Co replacing Ni at the (110) twin boundary in NiSi with the MnP structure, solute coverage of one atom per 0.68 nm² by RPBE (remark: not checked against measurements) -> E_seg at the most stable segregation site, relative to a substitutional site in bulk NiSi (negative if bound) -0.02 eV